Simulation summary

At the LAK on r²SCAN geometries level, an In atom (bonded to 5 O at 2.09 to 2.22 Å) in amorphous In-Ga-Zn oxide (In:Ga:Zn = 2:1:3) (defect-free, quenched sample 3) (remark: such values missed their lab check, which had only other elements; a learned potential made the glass) shows a C_Q(¹¹⁵In) of 70 MHz.

According to HSE06 on r²SCAN geometries, an In atom (with a share of the trapped electrons; neighbours O at 2.21, 2.26, 2.27 and 2.44 Å; nearest metal Zn at 2.73 Å; 2.05 Å from the defect) at an O vacancy (charge 0; the missing O was bonded to 2 In and 1 Zn; nearest metals Zn at 1.7 Å, In at 2.1 Å, In at 2.5 Å, Zn at 2.7 Å and In at 3.0 Å) in amorphous ternary oxide containing indium and zinc in a mole ratio of 5 to 1 (remark: such values missed their lab check, which had only other elements; a learned potential made the glass; it may ionize in a larger cell) has a C_Q(¹¹⁵In) of 241 MHz and a quadrupolar asymmetry parameter η_Q of 0.78.

At the LAK on r²SCAN geometries level, an In atom (bonded to 5 O and 1 H; to 6 O without the defect; 2.30 Å from the defect) at an O vacancy holding one H (charge +1; as H on metal; the missing O was bonded to 3 In and 1 Ga; nearest metals Ga at 1.9 Å, In at 2.3 Å, In at 2.5 Å, In at 2.8 Å and In at 3.5 Å) in amorphous In-Ga-Zn-O (In:Ga:Zn = 10:1:1) (remark: such values missed their lab check, which had only other elements; a learned potential made the glass) shows a C_Q(¹¹⁵In) of -371 MHz.

At the r²SCAN with semicore states level, an In atom (bonded to 6 O at 2.09 to 2.48 Å) in amorphous In-Ga-Zn-O (In:Ga:Zn = 2:3:1) (pristine structure from quench run 7) (remark: such values missed their lab check, which had only other elements; a learned potential made the glass) shows a C_Q(¹¹⁵In) of 139 MHz.

At the HSE06 on r²SCAN geometries level, an In atom (bonded to 5 O; to 6 O without the defect; 2.92 Å from the defect) at interstitial H (charge -1; as a hydroxyl; nearest metals Zn at 2.5 Å, In at 2.6 Å, In at 2.6 Å, Zn at 2.7 Å and In at 2.9 Å) in amorphous ternary oxide containing indium and zinc in a mole ratio of 2 to 1 (remark: such values missed their lab check, which had only other elements; a learned potential made the glass; it may ionize in a larger cell; metals trap two of the electrons, and in HSE06 such forms are almost never as stable as charge +1; includes a lasting rearrangement of the glass) shows a C_Q(¹¹⁵In) of 285 MHz.

At the LAK on r²SCAN geometries level, an In atom (bonded to 6 O; to 5 O without the defect; 3.38 Å from the defect) at an O vacancy (charge 0; the missing O was bonded to 1 In and 3 Zn; nearest metals Zn at 1.3 Å, Zn at 1.5 Å, Zn at 2.1 Å, In at 2.6 Å and In at 3.4 Å) in amorphous In-Zn oxide (In:Zn = 1:5) (remark: such values missed their lab check, which had only other elements; a learned potential made the glass; includes a lasting rearrangement of the glass) shows a C_Q(¹¹⁵In) of -110 MHz.

According to HSE06 on r²SCAN geometries, an In atom (bonded to 5 O; to 4 O without the defect; 2.84 Å from the defect) at interstitial H (charge -1; as a hydroxyl; nearest metals In at 2.6 Å, In at 2.7 Å, In at 2.8 Å, In at 2.8 Å and In at 2.9 Å) in amorphous-phase In2O3 (remark: such values missed their lab check, which had only other elements; a learned potential made the glass; metals trap two of the electrons, and in HSE06 such forms are almost never as stable as charge +1; includes a lasting rearrangement of the glass) has a C_Q(¹¹⁵In) of -181 MHz.

At the r²SCAN with semicore states level, an In atom (bonded to 6 O at 2.05 to 2.55 Å) in amorphous In-Ga-Zn-O (In:Ga:Zn = 3:2:1) (pristine structure from quench run 6) (remark: such values missed their lab check, which had only other elements; a learned potential made the glass; the sign means little, as η is near 1) shows a C_Q(¹¹⁵In) of 299 MHz.

At the r²SCAN with semicore states level, an In atom (bonded to 6 O at 2.13 to 2.35 Å) in amorphous ternary oxide containing indium and gallium in a mole ratio of 3 to 1 (pristine structure from quench run 6) (remark: such values missed their lab check, which had only other elements; a learned potential made the glass) shows a C_Q(¹¹⁵In) of 80 MHz.

At the LAK on r²SCAN geometries level, an In atom (bonded to 6 O; 3.94 Å from the defect) at an O vacancy with one H 2.0 Å away (charge -1; as H on metal; the missing O was bonded to 1 In, 1 Ga and 1 Zn; the metals nearest to the vacant site are Zn at 1.6 Å, Ga at 1.7 Å, In at 2.3 Å, Zn at 3.4 Å and In at 3.4 Å) in amorphous In-Ga-Zn-O (In:Ga:Zn = 5:1:6) (remark: such values missed their lab check, which had only other elements; a learned potential made the glass; it may ionize in a larger cell; metals trap two of the electrons, and in HSE06 such forms are almost never as stable as charge +1) shows a C_Q(¹¹⁵In) of 128 MHz.

According to LAK on r²SCAN geometries, an In atom (bonded to 5 O; 3.11 Å from the defect) at an O vacancy holding one H (charge +1; as H on metal; the missing O was bonded to 3 In and 1 Ga; nearest metals In at 2.5 Å, In at 2.5 Å, In at 2.7 Å, Ga at 2.7 Å and In at 3.0 Å) in amorphous In-Ga oxide (In:Ga = 1:1) (remark: such values missed their lab check, which had only other elements; a learned potential made the glass; includes a lasting rearrangement of the glass; the sign means little, as η is near 1) has a C_Q(¹¹⁵In) of 156 MHz.

According to HSE06 on r²SCAN geometries, an In atom (bonded to 5 O and 1 H; to 6 O without the defect; 2.00 Å from the defect) at an O vacancy holding one H (charge +1; as H on metal; the missing O was bonded to 3 In and 1 Zn; nearest metals Zn at 1.9 Å, In at 2.1 Å, In at 2.2 Å, In at 2.8 Å and Zn at 3.0 Å) in amorphous In-Ga-Zn-O (In:Ga:Zn = 5:1:3) (remark: such values missed their lab check, which had only other elements; a learned potential made the glass) has a C_Q(¹¹⁵In) of 137 MHz.

At the HSE06 on r²SCAN geometries level, an In atom (with a share of the trapped electrons; neighbours O at 2.21, 2.24, 2.31 and 2.33 Å; nearest metal In at 3.16 Å; 3.2 Å from the defect) at interstitial H (charge -1; as a hydroxyl; nearest metals Zn at 2.2 Å, Zn at 2.4 Å, Zn at 2.5 Å, Zn at 2.5 Å and Zn at 2.6 Å) in amorphous ternary oxide containing indium and zinc in a mole ratio of 1 to 2 (remark: such values missed their lab check, which had only other elements; a learned potential made the glass; it may ionize in a larger cell; metals trap two of the electrons, and in HSE06 such forms are almost never as stable as charge +1; includes a lasting rearrangement of the glass) shows a C_Q(¹¹⁵In) of 157 MHz and a quadrupolar asymmetry parameter η_Q of 0.75.

At the r²SCAN level, an In atom (bonded to 5 O; 3.63 Å from the defect) at an O vacancy holding one H (charge +1; as H on metal; the missing O was bonded to 2 In and 1 Ga; nearest metals Ga at 1.9 Å, In at 2.1 Å, In at 2.2 Å, In at 3.4 Å and In at 3.6 Å) in amorphous ternary oxide containing indium and gallium in a mole ratio of 2 to 1 (remark: such values missed their lab check, which had only other elements; a learned potential made the glass) shows a C_Q(¹¹⁵In) of 309 MHz and a quadrupolar asymmetry parameter η_Q of 0.22.

According to HSE06 on r²SCAN geometries, an In atom (with a share of the trapped electrons; neighbours O at 2.12, 2.22, 2.27 and 2.33 Å; nearest metal In at 2.86 Å; 1.78 Å from the defect) at an O vacancy holding one H (charge -1; as H on metal; the missing O was bonded to 2 In and 1 Zn; nearest metals In at 1.8 Å, In at 1.9 Å, Zn at 2.2 Å, Ga at 3.3 Å and Zn at 3.5 Å) in amorphous InGaZnO4 quenched at 3 K/ps (remark: such values missed their lab check, which had only other elements; a learned potential made the glass; it may ionize in a larger cell; metals trap two of the electrons, and in HSE06 such forms are almost never as stable as charge +1) has a C_Q(¹¹⁵In) of -215 MHz and a quadrupolar asymmetry parameter η_Q of 0.61.

At the HSE06 on r²SCAN geometries level, an In atom (bonded to 5 O; 3.27 Å from the defect) at an O vacancy (charge +2; the missing O was bonded to 1 In, 1 Ga and 1 Zn; nearest metals Zn at 1.8 Å, Ga at 2.0 Å, In at 2.6 Å, In at 3.3 Å and In at 3.4 Å) in amorphous In-Ga-Zn-O (In:Ga:Zn = 3:1:2) (remark: such values missed their lab check, which had only other elements; a learned potential made the glass; the structure isn't a minimum in HSE06) shows a C_Q(¹¹⁵In) of 113 MHz.

According to r²SCAN, an In atom (bonded to 5 O; 3.11 Å from the defect) at interstitial H (charge +1; as a hydroxyl; nearest metals Zn at 2.5 Å, In at 2.6 Å, In at 2.7 Å, Zn at 2.9 Å and In at 3.1 Å) in amorphous In-Ga-Zn-O (In:Ga:Zn = 2:1:2) (remark: such values missed their lab check, which had only other elements; a learned potential made the glass) has a C_Q(¹¹⁵In) of 156 MHz and a quadrupolar asymmetry parameter η_Q of 0.51.

According to r²SCAN, an In atom (bonded to 6 O; to 5 O without the defect; 3.92 Å from the defect) at an O vacancy holding one H (charge -1; as H on metal; the missing O was bonded to 4 In; nearest metals In at 1.6 Å, In at 2.0 Å, In at 2.3 Å, In at 2.7 Å and In at 3.8 Å) in amorphous In-Ga-Zn-O (In:Ga:Zn = 4:1:1) (remark: such values missed their lab check, which had only other elements; a learned potential made the glass; it may ionize in a larger cell; metals trap two of the electrons, and in HSE06 such forms are almost never as stable as charge +1) has a C_Q(¹¹⁵In) of -226 MHz and a quadrupolar asymmetry parameter η_Q of 0.66.

At the LAK on r²SCAN geometries level, an In atom (bonded to 6 O; 3.12 Å from the defect) at an O vacancy holding two H (charge 0; as two H on metals; the missing O was bonded to 1 In and 2 Ga; nearest metals Ga at 2.0 Å, Ga at 2.2 Å, In at 2.7 Å, In at 3.4 Å and In at 3.6 Å) in amorphous In-Ga-Zn oxide (In:Ga:Zn = 3:1:1) (remark: such values missed their lab check, which had only other elements; a learned potential made the glass) shows a C_Q(¹¹⁵In) of 256 MHz.

According to HSE06 on r²SCAN geometries, an In atom (bonded to 6 O; 2.50 Å from the defect) at an O vacancy with one H 4.1 Å away (charge -1; as H on metal; the missing O was bonded to 2 In and 2 Zn; the metals nearest to the vacant site are Zn at 1.6 Å, In at 1.8 Å, In at 2.5 Å, In at 3.1 Å and Zn at 3.3 Å) in amorphous ternary oxide containing indium and zinc in a mole ratio of 1 to 1 (remark: such values missed their lab check, which had only other elements; a learned potential made the glass; metals trap two of the electrons, and in HSE06 such forms are almost never as stable as charge +1) has a C_Q(¹¹⁵In) of 121 MHz.

According to r²SCAN, an In atom (bonded to 4 O; 3.84 Å from the defect) at an O vacancy (charge +2; the missing O was bonded to 4 Zn; nearest metals Zn at 1.8 Å, Zn at 1.9 Å, Zn at 2.0 Å, Zn at 2.1 Å and Zn at 3.0 Å) in amorphous In-Zn oxide (In:Zn = 1:3) (remark: such values missed their lab check, which had only other elements; a learned potential made the glass) has a C_Q(¹¹⁵In) of 200 MHz and a quadrupolar asymmetry parameter η_Q of 0.67.

According to HSE06 on r²SCAN geometries, an In atom (bonded to 5 O; 3.78 Å from the defect) at an O vacancy with one H 3.1 Å away (charge -1; as H on metal; the missing O was bonded to 1 Ga and 2 Zn; the metals nearest to the vacant site are Zn at 1.6 Å, Ga at 1.6 Å, Zn at 2.2 Å, Zn at 2.6 Å and In at 3.3 Å) in amorphous In-Ga-Zn-O (In:Ga:Zn = 2:1:1) (remark: such values missed their lab check, which had only other elements; a learned potential made the glass; the structure isn't a minimum in HSE06; it may ionize in a larger cell; metals trap two of the electrons, and in HSE06 such forms are almost never as stable as charge +1) has a C_Q(¹¹⁵In) of 249 MHz.

At the HSE06 on r²SCAN geometries level, an In atom (neighbours O at 2.03, 2.11, 2.13, 2.18 and 2.19 Å; nearest metal Ga at 3.18 Å; 2.44 Å from the defect) at an O vacancy (charge +2; the missing O was bonded to 2 In and 2 Ga; nearest metals Ga at 2.3 Å, In at 2.4 Å, Ga at 2.4 Å, In at 2.4 Å and Ga at 3.3 Å) in amorphous ternary oxide containing indium and gallium in a mole ratio of 1 to 2 (remark: such values missed their lab check, which had only other elements; a learned potential made the glass) shows a C_Q(¹¹⁵In) of 305 MHz and a quadrupolar asymmetry parameter η_Q of 0.77.

At the LAK on r²SCAN geometries level, an In atom (bonded to 6 O; 3.61 Å from the defect) at interstitial H (charge -1; as a hydroxyl; nearest metals Ga at 2.2 Å, Zn at 2.4 Å, Zn at 2.5 Å, Ga at 2.5 Å and Zn at 2.6 Å) in amorphous In-Ga-Zn-O (In:Ga:Zn = 1:2:1) (remark: such values missed their lab check, which had only other elements; a learned potential made the glass; metals trap two of the electrons, and in HSE06 such forms are almost never as stable as charge +1; includes a lasting rearrangement of the glass) shows a C_Q(¹¹⁵In) of 87 MHz.